Computed values

r2SCAN+rVV10 predicts that the reaction O-H* + HfCl4 → O-HfCl3* + HCl at a full inhibitor layer of octylphosphonic acid (bound by OctPO3H2 + OH* → PC8H18O3* + H2O; 4.1 per nm²), less one molecule per cell, on amorphous SiO2 with 4.1 OH per nm² (1.45 nm² cell) (remark: one patch of a glass that a learned potential made; the reference layer relaxed to a lower form; the slab has a lower form) has a reacting H-Cl distance at the transition state of 1.32 Å, a reacting Hf-O distance at the transition state of 2.02 Å, a reacting O-H distance at the transition state of 1.78 Å and a reacting Hf-Cl distance at the transition state of 2.87 Å.
HSE06-D3(BJ)//r2SCAN+rVV10 predicts that the reaction C2H6ClOSi* + H* → C2H7ClOSi at a full inhibitor layer of dichlorodimethylsilane (bound by SiMe2Cl2 + H* → SiC2H6Cl* + HCl; 3.3 per nm²) on amorphous HfO<sub>2</sub> surface bearing 6.7 OH groups per nm² (1.19 nm² cell) (remark: r2SCAN+rVV10 missed its lab check on layers' densities and losses; one patch of a glass that a learned potential made) has a reaction energy excluding product desorption of 0.61 eV, a reaction energy to the separated products of 1.69 eV and an E<sub>des</sub> of the gaseous product of 1.08 eV.
transition-state theory on r2SCAN+rVV10 predicts that the reaction Ru(tmm)(CO)3 → Ru(tmm)(CO)2* + CO* (Ru(tmm)(CO)3 = tricarbonyl(trimethylenemethane)ruthenium) at a full inhibitor layer of benzoic acid (bound by PhCOOH → C7H5O2* + ½ H2; 5.6 per nm²), less one molecule per cell, on clean TiN(100) surface (1.78 nm² cell, gas at 10 Pa) (remark: not checked against measurements; from a constrained structure, not a true saddle; other bonds change too; with estimated vibrations) has an Arrhenius activation energy for reaction from the adsorbed state (250 °C) of 3.99 eV, a log10 A (s⁻¹), reaction from the adsorbed state, 250 °C of 11.3, a log10 of the first-order rate constant for reaction of the adsorbed species, in s⁻¹, at 250 °C of -27.1 and a log10 γ (γ = reaction probability per collision) at 250 °C of -41.7.
optB88-vdW//r2SCAN+rVV10 predicts that the reaction [C6H6N]* + HfI4 → I* + [C6H6N]HfI3* at a full inhibitor layer of aniline (bound by aniline → C6H6N* + ½ H2; 2.7 per nm²) on bare W(110) (1.48 nm² cell) (remark: not checked against measurements; the top may be a constrained point on the way into the layer) has a transition-state level, with the zero of energy at the separated reactants of -0.88 eV.